First-principles data

1. Ca$_{6}$MnN$_{5}$ in #193: PBEsol max. atomic spin moment m$_{s}$ 1.718 μB